Computed values

Formula; System; Method; Remark; ΔE of reaction with adsorbates at infinite separation [eV]
Mo(HBr)(NH)Br2_ads → Mo(NH)Br2_ads + HBr_ads on Mo2N(001) (β phase, Mo/N surface termination); -; r2SCAN+rVV10//rev-vdW-DF2; this method puts whole depositions too far uphill; -0.17
reaction TaH2Cp2* → TaH2(Cp)* + (Cp)* on Si-terminated TaSi2(10-12); -; rev-vdW-DF2; "this method puts whole depositions too far uphill; the surface itself rearranges"; -0.77
reaction Rh(EtCp)(chd)* → Rh(EtCp)* + chd* on Rh(111); chd: 1,3-cyclohexadiene; rev-vdW-DF2; this method puts whole depositions too far uphill; -2.10
the reaction Sc(acac)2* → Sc(CH3C(O)CHC(CH2)O)(acac)* + H* on Al/Sc-terminated Al3Sc(111); acac: acetylacetonate; RPBE//rev-vdW-DF2; this method puts whole depositions too far uphill; -0.38
the reaction SiO* → O* + Si* on Al-terminated RuAl(100); -; r2SCAN+rVV10//rev-vdW-DF2; not checked against measurements; 0.19
SiI2CH3(ads) → CH3(ads) + SiI2(ads) on TiSi(210) (Si termination, cell axes b < c < a); -; optB88-vdW//rev-vdW-DF2; "not checked against measurements; a bond is so stretched that an adsorbate may be little more than its pieces"; 0.64
the reaction Ni(CH3NC(CH3)NCH2)* → Ni* + CH3NC(CH3)NCH2* on Ni/Si-terminated NiSi(111); -; r2SCAN+rVV10//rev-vdW-DF2; this method puts whole depositions too far uphill; 0.24
surface decomposition of AlCl2F* to AlCl2* + F* on the Al termination of Al3Ta(110); -; rev-vdW-DF2; this method puts whole depositions too far uphill; 0.73